First-principles data

* Al2CuPtTi2 (space group #187): DFT (PBEsol) N(E) within ~0.2 eV of EF 0.825 states/eV per atom, G_Hill 60.73 GPa, modulus of elasticity (Hill average) 160.8 GPa, elastic modulus C11 277.6 GPa, elastic modulus C12 120.2 GPa, elastic modulus C13 99.39 GPa